At the DFT-HSE06 level, AlPt2Sc3 in Immm (-2% biaxial strain in the (001) plane) shows a V/N of 18.5 Å3/atom.